LDA run on YMn2B2 (space group I4/mmm), neutral Mn-on-Y antisite, 25-atom cell finished: density of states within about 0.4 eV of the Fermi energy = 0.676 states/eV per atom, DOS spin polarization near EF = 3.02 %, M_tot per cell = 20.67 μ_B, largest single-site spin moment (m_max) = 4.301 μ_B
r²SCAN run on HfN7Zr6 (space group #12), neutral V_N (site 4 of 4), 28-atom cell finished: average outward breathing displacement of the defect's nearest neighbours = 0.043 Å, largest host-atom relaxation distance = 0.061 Å
PBEsol run on Li3PSe2Te2 (space group #7) finished: mass per unit volume = 3.781 g cm⁻³, nearest-neighbor distance averaged over all atoms = 2.385 Å, cell parameter a = 6.698 Å, cell length b = 7.245 Å, c-axis length = 10.59 Å, conventional-cell β = 127.3 °
SG4 run on L12 AuCu3 (space group Pm-3m) finished: density of states within about 0.4 eV of the Fermi energy = 0.287 states/eV per atom
HISS run on GaMgRu, (110) slab, about 14 Å thick, with In for the outermost Ga finished: theoretical VBM–CBM gap = 0.00 eV
BLYP run on CoF4Rb2 (space group #139), (001) slab, 6.8 Å film finished: magnetization M = 0.43 μB per atom
PET-OMat-S (machine-learned potential) run on Heusler Co2MnSn, Cu_Co, 1 in 16 finished: substitution energy = 0.54 eV
HISS run on SnZr2 (space group #140), (101) slab, 10.9 Å film (remark: doubtful: it includes the strain energy of another functional's geometry) finished: surface energy = 1.70 J/m²
HSE06 run on CoGe2 (space group I4/mcm) (remark: doubtful: it includes the strain energy of another functional's geometry) finished: formation energy from the elements = 0.11 eV per atom
PBEsol run on MgAg3Ga3 (space group R-3), (10-11) surface, 12.2 Å film finished: density of states within about 0.2 eV of the Fermi energy = 0.349 states/eV per atom
r²SCAN run on PdNiZn5 (space group P4/mmm) finished: density of states within about 0.4 eV of the Fermi energy = 0.338 states/eV per atom
HSE06 run on Nb4Pt5Ge5 (space group C2), neutral Pt vacancy (7-fold site), 28-atom cell finished: average outward breathing displacement of the defect's nearest neighbours = -0.150 Å, largest host-atom relaxation distance = 0.307 Å
PET-OMAD-S (machine-learned potential) run on BZr2 (space group #160), (11-20) slab, 9.5 Å film (remark: doubtful: the cells may differ in a second way, such as a distortion that only some of them made, so their differences needn't come from the stated change) finished: surface energy = 2.06 J/m²
r²SCAN run on Cd3Mg3SSe5 (space group #8), Hg_Cd (site 2 of 3), 1 in 9 finished: cell parameter a = 15.63 Å, cell length b = 4.246 Å, c-axis length = 10.11 Å, average of the 4 shortest interatomic distances from the doping site = 2.662 Å, atomic volume change ΔΩ/Ω0 = 0.137 %
r²SCAN run on NiCu3 (space group P4/mmm), (110) surface, 5.3 Å film finished: density of states within about 0.2 eV of the Fermi energy = 0.695 states/eV per atom
PBEsol run on Ag3NaS4Zr (space group #215) (remark: doubtful: two programs disagree under PBEsol) finished: VRH Poisson's ratio = 0.336, polycrystalline transverse sound velocity = 1.841 km/s, elastic-constant Debye temperature TD = 212.4 K
LDA run on CaNi3Sr (space group #156), (11-20) slab, 8.0 Å film finished: E_vac − EF = 3.25 eV
r²SCAN run on BiSb5Sc8 (space group #82), Sn_Sb (site 1 of 2), 1 in 10 finished: substitution energy = 0.63 eV
r²SCAN run on N5TaY4 (space group #79), (110) slab, 10.5 Å film finished: density of states within about 0.2 eV of the Fermi energy = 0.387 states/eV per atom
r2SCAN+SOC run on Al6CuPt3 (space group #156), (11-20) slab, 8.4 Å film (remark: doubtful: it includes the strain energy of another functional's geometry) finished: surface energy = 1.49 J/m²
HSE06 run on Mg2Y3 (space group #123), neutral V_Mg (site 1 of 2), 40-atom cell, Y-rich (remark: doubtful: it includes the strain energy of another functional's geometry) finished: energy of formation = 1.53 eV
PBEsol run on Fe2Ge3 (space group #116), neutral C_i, 40-atom cell finished: M_tot per cell = 2 μ_B, largest single-site spin moment (m_max) = 0.409 μ_B
HISS run on Co5Nb (space group #216), Zr_Nb, 1 in 4 (remark: doubtful: the cells may be in different spin or electronic states, so their differences needn't come from the stated change) finished: density of states within about 0.4 eV of the Fermi energy = 0.387 states/eV per atom, DOS spin polarization near EF = -5.14 %, M_tot per cell = 28.84 μ_B, largest single-site spin moment (m_max) = 2.006 μ_B
r2SCANh run on As4GeSiZn2 (space group #82) finished: cell volume per atom = 21.9 Å^3/atom